Calculated properties

Within DFT-r2SCAN, InY2SrO [P4/mmm] is found to have an ε2^inter(0.5 eV) of 1.4, an ε2^inter(0.75 eV) of 1.9, an ε2^inter(1 eV) of 13, an ε2^inter(1.25 eV) of 21, an ε2^inter(1.5 eV) of 30 and an ε2^inter(2 eV) of 20.